Calculated properties

According to DFT-PBEsol, ordered Sr2.5Ca1.5RuN4 (space group P1) has a formation energy of -0.60 eV per atom.
At the DFT-r2SCAN level, AlGa2NP2 (space group I-4m2) (biaxial ε∥ = -1.2%, (001) plane) shows an a-axis lattice constant of 3.605 angstrom, a unit-cell edge length c of 15.53 angstrom, a ρ of 3.988 g/cm³, an average nearest-neighbor distance ⟨dNN⟩ of 2.185 angstrom, a distance from nitrogen to the closest atom in its first coordination shell of 2.063 angstrom and a longest N–X distance (X = first-shell neighbor) of 2.063 angstrom.
At the HISS level, TiW3 (space group P4/mmm) shows a V/N of 15.6 Å^3/atom.
According to rVV10, ordered SnW0.5Mo0.5Te4 (space group P3m1) has a calculated band gap of 0.00 eV.